Calculated properties

Calculations on a Nb atom (bonded to 5 Cl, and to 3 Ir of the surface) of intact adsorbed NbCl5 on uncovered (111) face of iridium (coverage 0.98 per nm²) with PBEsol ΔSCF on r2SCAN+rVV10 geometries (remark: not checked against measurements; less sure for a transition metal in a compound) yield a core-level Nb 3d5/2 binding-energy shift (relative to Nb bonded to 5 Cl in gaseous NbCl5, after adding the adsorbate-free surface's work function) of -3.94 eV.